formula; space group; functional; result
SrPd2Ag3; Amm2; r2SCAN meta-GGA; average volume per atom 20 A^3/atom
Ta4Ni3CuSi4; Pm; r2SCAN meta-GGA; bulk modulus B_0 230 GPa